DFT (LDA) run on rock salt AlN with Sc on 25% of the cation sites, stress-free, one quasi-random Al36Sc12N48 cell (remark: the same calculation in r2SCAN+rVV10 missed its lab check) finished: energy relative to the wurtzite-type (B4) structure = 53.4 meV per formula unit
LAK on r2SCAN geometries run on InGaZnO₄ (amorphous), O atom (bonded to 3 In and 1 Zn; 2.75 Å from the defect) at interstitial H (charge -1; as H on metal; nearest metals Zn at 1.8 Å, Ga at 1.8 Å, In at 2.1 Å, In at 2.7 Å and Zn at 3.1 Å) (remark: such values missed their lab check; a learned potential made the glass; usually not the lowest form at this charge; the sign means little, as η is near 1) finished: ¹⁷O quadrupolar coupling constant C_Q = -1.61 MHz
r2SCAN + dilute-defect thermodynamics with r2SCAN vibrations run on Al3Zr [I4/mmm], interstitial Zr, in an open site, not as a dumbbell, lowest such form found, D023 structure (remark: not checked against measurements) finished: log10 of the equilibrium defect concentration per lattice site at 400 °C in the stoichiometric crystal = -26.3, base-10 logarithm of the equilibrium number of defects per lattice site at 400 °C in off-stoichiometric material with 0.2 at.% excess aluminum = -34.9, base-10 logarithm of the equilibrium number of defects per lattice site at 400 °C in off-stoichiometric material with 0.2 at.% excess zirconium = -19.3
harmonic transition-state theory on RPBE//rev-vdW-DF2 run on Al(CH3)Cl2* dissociation into AlCl2* and CH3* on the Al/Ir-terminated IrAl(110) surface (remark: an earlier saddle may be higher; only an estimate, as no saddle converged) finished: 200 °C forward rate constant, log10(k/s⁻¹) = 10.6, 300 °C forward rate constant, log10(k/s⁻¹) = 10.9, 400 °C forward rate constant, log10(k/s⁻¹) = 11.1, lg(k_rev/s⁻¹) at 300 °C, site-normalised, unit coverages = 8.1, base-10 logarithm of the reactive sticking coefficient at 300 °C = 0.0
ωB97M(2)//PBE0-D3(BJ) run on the gas-phase reaction Ta(NEtMe)5 + HF → TaF(NEtMe)4 + HNEtMe (remark: not checked against measurements; the reactants first form a complex; the barrier from the reactants' complex may be much higher) finished: enthalpy of activation at 298 K (one step, relative to separated reactants) = -20.4 kJ mol⁻¹
scalar-relativistic PBE0 run on free pair of neutral hydrogen and lanthanum atoms, collision treated classically, repulsive wall only, lowest state found, as a function of relative translational energy (remark: not checked against measurements) finished: MTCS at 100 eV = 1.35 Å², MTCS at 300 eV = 0.617 Å², MTCS at 1000 eV = 0.224 Å², MTCS at 3000 eV = 0.0737 Å²
DFT-r2SCAN run on wurtzite Al0.67Sc0.33N with Y on 16.7% of the cation sites, (0001) film at +3% biaxial strain, one quasi-random Al24Sc16Y8N48 cell (remark: not checked against measurements) finished: vL along c at constant D = 7.62 km/s
HSE06 on r2SCAN+rVV10 geometries run on rock salt GaN with Er on 25% of the cation sites, stress-free, one quasi-random Ga36Er12N48 cell (remark: the same calculation in r2SCAN+rVV10 missed its lab check) finished: energy relative to the wurtzite-type (B4) structure = 587.0 meV per formula unit
ωB97M-V with measured sublimation enthalpies run on the reaction MoI4(g) + 4/3 SiH3CH3(g) → Mo(s) + 4/3 SiI3CH3(g) + 2 H2(g) (remark: this method missed its lab check) finished: heat of reaction at 298 K (ΔH) = -3.17 eV
DFT-r2SCAN run on α-quartz SiO2 [P3221], C on Si's site next to Zr on Si's site, charge 0, C1 symmetry, local vibrational mode: the 4th highest of 5, in a phonon gap (remark: the structure may be metastable in r2SCAN) finished: fractional contribution of the defect's carbon atom to the kinetic energy of the mode = 0.24, fraction of the mode's kinetic energy on an O atom 1.39 Å from the defect's C (larger fraction of 2 such atoms) = 0.23, normalized kinetic energy distribution (KED) weight of the Si atom contributing most to the mode out of 3 nearby = 0.16, fraction of the mode's kinetic energy on an O atom 1.39 Å from the defect's C (smaller fraction of 2 such atoms) = 0.13, fractional contribution to the kinetic energy of the mode from one oxygen atom located 1.42 Å from the defect carbon = 0.08, normalized kinetic energy distribution (KED) weight of the Si atom contributing 2nd most to the mode out of 3 nearby = 0.04
HSE06 (partly with r2SCAN force constants) + T-matrix and Boltzmann transport run on carbon [Fd3̄m, #227], Mg_C, defect charge +1, spin moment 3 μB, phonon-electron scattering not included (remark: the same calculation in r2SCAN missed its lab check on dopants that give free carriers; leaves out scattering by the defect's spin or reorientation; from a small supercell, whose images affect the defect strongly) finished: n_defect for a 10% reduction in κL at 300 K = 1.6e+18 per cm³, n_defect for a 50% reduction in κL at 300 K = 2.4e+19 per cm³
DFT-r2SCAN run on rhodium metal [Fm3̄m, #225], isolated 3.08 nm thick (111) slab, thickness of 14 atomic planes (remark: magnetic here, unlike the bulk, perhaps spuriously; functionals differ widely on its moments) finished: highest atom-resolved magnetic moment = 0.28 μB, min. on-site moment μ_min (negative if antiparallel to μ_max) = -0.07 μB, summed site magnetic moments Σm_i per 14-atom cell = 0.64 μB
B2GP-PLYP-D3(BJ)//ωB97X-D3(BJ) run on Ir(PF₃)₃ → Ir(PF₃)₂ + PF₃ (gas phase) (remark: not checked against measurements) finished: 0 K bond dissociation energy = 1.99 eV
HISS run on wurtzite gallium(III) nitride, Moᵢ, N↑ − N↓ equivalent to 0 μB at q = +4 and 1 μB at q = +3, higher-lying local minimum at q = +3 (remark: a lower electronic state was found; an unsure charge correction; from an extrapolated curve; such barriers missed their lab check, and real ones can be far lower) finished: classical barrier for electron capture at charge state +4 (configuration-coordinate diagram) = 0.78 eV
DFT-r2SCAN run on ZnO, layered hexagonal, buckling suppressed by constraint, Ca dopant on 50% of cation sites, 0 GPa, Zn₂₄Ca₂₄O₄₈ quasirandom supercell, single configuration (remark: not checked against measurements) finished: lattice parameter a = 3.682 Å, c-axis lattice constant = 4.680 Å
DFT-HSE06 run on h-boron nitride [P6₃/mmc, #194], Al_B (remark: this charge state isn't settled) finished: Al–N nearest-neighbour bond length for charge 0 = 1.74 Å, Al off-site displacement, q = 0 = 0.95 Å, Al–N nearest-neighbour bond length for charge -2 = 1.84 Å, Al off-site displacement, q = -2 = 0.93 Å